DFT results

Compound & Space group & Case & Theory & Remark & Result \\
\hline
Ge₂ZrHfO₆ & Pmm2 & - & SevenNet-0 (machine-learned potential) & without LO-TO splitting & maximum zone-center phonon frequency (no LO-TO splitting) 735 cm⁻¹ \\
Al4SbAs3 & P-43m & +2.25% biaxial strain in the (001) plane & PET-MAD-S 1.6 (machine-learned potential) & - & volume 25.1 Å^3/atom \\
Hg₂CdSTe₂ & P3m1 & - & LDA & - & lowest optical phonon frequency at Γ (imaginary shown as negative) 17.32 cm⁻¹ \\
Nb₃CB₂ & Amm2 & - & PET-OMAD-S (machine-learned potential) & - & lowest optical phonon frequency at Γ (imaginary shown as negative) 91.57 cm⁻¹ \\